optB88-vdW//rev-vdW-DF2 run on Mo(C₆H₆)₂* → Mo(C₆H₆)* + C₆H₆* on Si-terminated tetragonal MoSi₂(112) (remark: this method puts whole depositions too far uphill) finished: Δ_rE for separately adsorbed species = -3.04 eV